We ran transition-state theory on r²SCAN+rVV10 on the reaction Si-N + H2 → Si-H + H-N of one molecule with one Si-N bond in a-SiCN:H with 21 at.% H (modeled as Si46N32C26H28) (single site selected for low E_TS, d(Si–N) = 1.87 Å, attacked Si bonded to 3 N + 1 C, leaving N to 3 Si, ∠Si–N–Si = 108° and 133° from this bond) (remark: not checked against measurements; the glass is a bond-switching model; no tunnelling or back reaction) and found that its log10 of the prefactor in s⁻¹ (including the zero-point term, 25 °C) is 13.5, its log10 of the prefactor in s⁻¹ (including the zero-point term, 400 °C) is 13.2 and its log10 of the prefactor in s⁻¹ (including the zero-point term, 900 °C) is 13.0.

When the reaction Si-O + HBr → Si-Br + H-O of one molecule with one Si-O bond in amorphous SiOCN (hydrogen content 11 at.%, cell composition Si40O40N18C10H14) (one 1.67 Å bond chosen for a low-energy final state, first coordination shell 3 O + 1 C around the attacked Si and 2 Si around the leaving O, whose bond angle is 153°) is calculated with transition-state theory on r²SCAN+rVV10 (remark: not checked against measurements; the glass is a bond-switching model; rough, as the saddle's unstable mode wasn't resolved; no tunnelling or back reaction), the log10 of the prefactor in s⁻¹ (including the zero-point term, 25 °C) is 11.5, the log10 of the rate constant in s⁻¹ (once the molecule is beside the bond, 400 °C) is -0.2, the log10 of the rate per bond in s⁻¹ (in equilibrium with the gas at 1 bar, 400 °C) is -3.0, the log10 of the prefactor in s⁻¹ (including the zero-point term, 400 °C) is 11.7, the log10 of the rate constant in s⁻¹ (once the molecule is beside the bond, 900 °C) is 4.9 and the log10 of the rate per bond in s⁻¹ (in equilibrium with the gas at 1 bar, 900 °C) is 0.6.

When the reaction Si-O + HCl → Si-Cl + H-O of one molecule with one Si-O bond in SiO2 glass of ordinary density modelled by the bond-switching method (local geometry of one site selected for a low transition state: Si–O 1.64 Å, Si–O–Si 113°, 4 O nearest neighbours at the attacked Si, 2 Si at the leaving O) is calculated with transition-state theory on r²SCAN+rVV10 (remark: not checked against measurements; the glass is a bond-switching model; rough, as the saddle's unstable mode wasn't resolved; no tunnelling or back reaction), the log10 of the prefactor in s⁻¹ (including the zero-point term, 900 °C) is 11.9.

We ran transition-state theory on r²SCAN+rVV10 on the reaction Si-O + H2 → Si-H + H-O of one molecule with one Si-O bond in borosilicate glass (Si30B8O72 model, Si:B = 15:4) (one representative site, d(Si–O) = 1.63 Å, ∠Si–O–Si = 126°, attacked Si bound to 4 O, leaving O to 2 Si) (remark: not checked against measurements; the glass is a bond-switching model; no tunnelling or back reaction) and found that its log10 of the prefactor in s⁻¹ (including the zero-point term, 900 °C) is 10.3.

When the reaction Al-O + H2 → Al-H + H-O of one molecule with one Al-O bond in LaAlO3 in non-crystalline form (at one 1.76 Å bond chosen for a low-energy saddle point, where the Al under attack has 4 O neighbours and the leaving O has 1 Al and 3 La, its other bonds lying at 84°, 123° and 131° to this one) is calculated with transition-state theory on r²SCAN+rVV10 (remark: not checked against measurements; a learned potential made the glass; other bonds change too; includes the molecule's move from another atom, where it may react more easily; the attacked bond doesn't fully break; a higher saddle may lie on the way; no tunnelling or back reaction), the log10 of the prefactor in s⁻¹ (including the zero-point term, 25 °C) is 13.4, the log10 of the prefactor in s⁻¹ (including the zero-point term, 400 °C) is 12.8 and the log10 of the prefactor in s⁻¹ (including the zero-point term, 900 °C) is 12.5.